DFT results

r2SCAN predicts that Ag2In2S3O in Pm (remark: doubtful: the cell and its end members may not have kept one structure) has an energy of mixing ΔE_mix (reference states: AgInO2 and AgInS2, both in space group R-3m) of 42.59 meV atom⁻¹.